compound, symmetry, case, method, result
Ba5AsP7, "Cm, monoclinic", in the Ca5AsP7 lattice, DFT-r2SCAN, mean distance to the nearest neighbour 2.438 Å; mean distance from the Ba site to its first shell of neighbours 3.089 Å
Zr2HfN, P63/mmc, on the lattice of Zr2TiN, DFT-r2SCAN, mean distance to the nearest neighbour 2.466 Å; mean distance from the Hf site to its 12 nearest neighbours 3.155 Å
PbAgSeF, "P4/nmm, tetragonal", "biaxially strained by -1.5% in the (001) plane, cell otherwise fixed", DFT-r2SCAN, mean distance to the nearest neighbour 2.647 Å; shortest distance from F to its first shell of neighbours 2.526 Å; longest distance from F to its first shell of neighbours 2.526 Å
CsTlCu2Br3Cl, P1, "+2.4% biaxial strain in the (001) plane, other dimensions held", DFT-r2SCAN, mean distance to the nearest neighbour 2.486 Å; shortest distance from Cl to its first shell of neighbours 2.126 Å; longest distance from Cl to its first shell of neighbours 2.126 Å
hcp Ni, P63/mmc, +1.5% shear strain between [1-100] and [11-20], DFT-r2SCAN, mean distance to the nearest neighbour 2.427 Å; shortest distance from Ni to its first shell of neighbours 2.427 Å; longest distance from Ni to its first shell of neighbours 2.482 Å
Al2In2NP3, "Pmm2, orthorhombic", "uniaxial [010] strain of +3%, laterally clamped", DFT-HSE06, mean distance to the nearest neighbour 2.232 Å; shortest distance from P to its first shell of neighbours 2.371 Å; longest distance from P to its first shell of neighbours 2.539 Å
SrAg2GaAl, Imm2, on the lattice of SrAg2GaSn, DFT-r2SCAN, mean distance to the nearest neighbour 2.827 Å; mean distance from the Al site to its 4 nearest neighbours 2.728 Å
VLa2CdO6, "R-3, rhombohedral", in the MgLa2VO6 lattice, DFT-HSE06, mean distance to the nearest neighbour 1.983 Å; mean distance from the Cd site to its 6 nearest neighbours 2.147 Å
rock-salt MgO, -, "uniaxial [111] strain of +2.25%, laterally clamped", DFT-r2SCAN, mean distance to the nearest neighbour 2.113 Å; shortest distance from Mg to its first shell of neighbours 2.113 Å; longest distance from Mg to its first shell of neighbours 2.113 Å
MoW4C4, "I4/m, tetragonal", in the Ta4MoC4 lattice, DFT-r2SCAN, mean distance to the nearest neighbour 2.115 Å; mean distance from the W site to its 5 nearest neighbours 2.185 Å
Y3Si2, "P4/mbm, tetragonal", in the Sc3Si2 lattice, DFT-r2SCAN, mean distance to the nearest neighbour 2.622 Å; mean distance from the Y site to its first shell of neighbours 2.855 Å
orthorhombic ZnAs, -, "uniaxial [010] strain of -2.4%, laterally clamped", DFT-r2SCAN, mean distance to the nearest neighbour 2.428 Å; shortest distance from As to its first shell of neighbours 2.418 Å; longest distance from As to its first shell of neighbours 2.653 Å